PET-MAD-S 1.6 (machine-learned potential) predicts that the (110) surface of Mg5Rh4Pt (P4/mmm) (4.4 Å film) has a γ_surf of 1.6 J/m2.